Simulation summary

HSE06 on r2SCAN geometries run on amorphous InGaZnO4, In atom (bonded to 5 O; 3.23 Å from the defect) at an O vacancy (charge 0; the missing O was bonded to 3 In; nearest metals In at 1.7 Å, In at 1.8 Å, In at 2.1 Å, Zn at 3.1 Å and In at 3.2 Å) (remark: such values missed their lab check, which had only other elements; a learned potential made the glass) finished: quadrupole coupling C_Q of ¹¹⁵In = 207 MHz